* wurtzite AlSb [P63mc]: PBE+D3 hole effective mass mh* harmonically averaged over directions 0.224 m₀ [measured: AlSb (F-43m): hole mass = 0.4 m_e]
* Sn2SiGeO8 [Pmmm], +0.5% biaxial strain in the (001) plane: AM05 hole effective mass mh* harmonically averaged over directions 1.779 m₀, strain energy 0.945 meV per atom, average of the two in-plane principal stresses (tension taken as positive) 2.759 GPa
* CdInAlO₄ [R3m]: revPBE+D3 hole effective mass mh* harmonically averaged over directions 2.921 m₀
* TiSiO4 [Cmmm]: PBEsol+U hole effective mass mh* harmonically averaged over directions 1.680 m₀
* ordered AlTe₀.₅Se₀.₅ [R3m]: PBE+D3(BJ) hole effective mass mh* harmonically averaged over directions 0.331 m₀, Voigt–Reuss–Hill shear modulus 16.93 GPa, isotropic Young's modulus in the Voigt–Reuss–Hill (VRH) scheme 42.29 GPa, elastic stiffness coefficient c11 80.78 GPa, elastic stiffness coefficient c12 20.93 GPa
* CdHgBeTe₃ [P3m1], +1.5% uniaxial strain along [1-100]: PBE+D3(BJ) hole effective mass mh* harmonically averaged over directions 0.131 m₀, strain energy 0.823 meV per atom, uniaxial stress σ (positive in tension) 0.612 GPa
* CaGa₂S₄ [Cccm], -1.5% uniaxial strain along [100]: PBEsol (remark: doubtful) hole effective mass mh* harmonically averaged over directions 0.708 m₀
* VNbO₅ [Pm], +1.6% biaxial strain in the (001) plane: LDA hole effective mass mh* harmonically averaged over directions 2.058 m₀
* ordered Sn₀.₅Si₀.₅O₂ [P2₁]: PBE (remark: doubtful) hole effective mass mh* harmonically averaged over directions 5.334 m₀
* Bi2ScAlO6 [R3]: PBE+U (remark: doubtful) hole effective mass mh* harmonically averaged over directions 2.190 m₀
* HfZrBr8 [P2], on the lattice of HfZrCl8: PBE+D3(BJ) hole effective mass mh* harmonically averaged over directions 0.711 m₀
* ordered MoSe₁.₅Te₀.₅ [P3̄m1]: PBE+D3(BJ) (remark: doubtful: the gap is so narrow that the bands may be inverted) hole effective mass mh* harmonically averaged over directions 1.534 m₀